Simulation summary

Crystal  Case  Theory  Remark  Segregation energy from a substitutional site in bulk Rh (negative if bound) (most stable site) [eV]
Ta at the Σ9 (221)[1-10] symmetric tilt grain boundary in fcc Rh  one solute atom per 0.87 nm²  PBEsol  the same calculation in r2SCAN missed its lab check  -0.22